First-principles data

crystal, symmetry, case, functional, result
LiCu4BiO4, "C2, #5", (001) plane strained biaxially by -1.5%, PBEsol, conduction-band effective mass 0.88 m₀
NbVMoSi6, "P2, #3", -, PBE, DOS within ~0.2 eV of EF 0.412 states/eV per atom
WTi4C5, "R-3m, #166", (0001) plane strained biaxially by -0.75%, PBEsol, lattice strain Δd/d0 of the (0001) planes 0.467 %
In5Ga2P4As3, "R3m, #160", -, PBE, ΔEf -0.24 eV atom⁻¹